Relaxed structures from a DFT study of the reaction SiH4* → SiH3* + H* on Ru/Si-terminated CsCl-type RuSi(110) precovered with 13.4 O per nm²

They can include metastable forms and reference structures, such as a clean host or a free molecule. Learned potentials proposed many of the starting structures, and made any amorphous part.

A slab (O13Ru32Si32), relaxed in rev-vdW-DF2 with the first 32 atoms held:
77
Lattice="10.1525 0 0 -3.3842 9.5719 0 0 0 25" pbc="T T F"
Ru 0.846 1.196 6
Si 3.384 1.196 6
Ru 5.922 1.196 6
Si 8.46 1.196 6
Si 0 3.59 6
Ru 2.538 3.59 6
Si 5.076 3.59 6
Ru 7.614 3.59 6
Ru -0.846 5.982 6
Si 1.692 5.982 6
Ru 4.23 5.982 6
Si 6.768 5.982 6
Si -1.692 8.375 6
Ru 0.846 8.375 6
Si 3.384 8.375 6
Ru 5.922 8.375 6
Si 0 0 8.072
Ru 2.538 0 8.072
Si 5.076 0 8.072
Ru 7.614 0 8.072
Ru -0.846 2.393 8.072
Si 1.692 2.393 8.072
Ru 4.23 2.393 8.072
Si 6.768 2.393 8.072
Si -1.692 4.786 8.072
Ru 0.846 4.786 8.072
Si 3.384 4.786 8.072
Ru 5.922 4.786 8.072
Ru -2.538 7.179 8.072
Si 0 7.179 8.072
Ru 2.538 7.179 8.072
Si 5.076 7.179 8.072
Ru 0.856 1.24 10.039
Ru 5.944 1.218 10.033
Ru 7.642 3.601 10.044
Ru -0.824 5.993 10.026
Ru 0.851 8.386 10.032
Si 5.075 3.529 10.094
Ru 2.527 3.602 10.082
Si 1.657 5.975 10.083
Ru 4.229 6.013 10.085
Si 6.777 5.965 10.063
Si 3.355 8.38 10.068
Ru 5.981 8.416 10.09
Si 3.425 1.1 10.227
Si 8.442 1.223 10.17
Si -0.07 3.606 10.164
Si -1.653 8.36 10.222
Si 1.734 2.259 12.068
Ru 5.838 4.728 12.054
Ru 7.644 7.001 12.102
Ru 2.433 7.131 12.075
Ru 4.157 9.447 12.072
Ru -1.011 9.564 12.141
Ru -0.704 2.249 12.167
Ru 4.121 2.42 12.181
Ru 0.903 4.655 12.195
Si 6.435 8.914 12.64
Si 3.162 4.517 12.681
Si 4.694 6.694 12.694
O 7.529 5.216 13.031
O 2.445 8.918 13.021
O 0.836 6.5 13.108
O 7.836 1.546 13.287
O 5.671 3.19 13.297
O 0.48 0.502 13.447
Si 4.624 0.377 13.59
O -0.398 3.824 13.578
Si -0.572 7.256 13.626
O 5.552 7.788 13.646
O 3.86 5.631 13.774
Si 6.708 2.312 14.205
Si 8.496 4.655 14.235
O 0.087 8.767 14.154
O 5.643 1.161 14.768
O -1.05 6.096 14.815
O 7.573 3.5 15.024
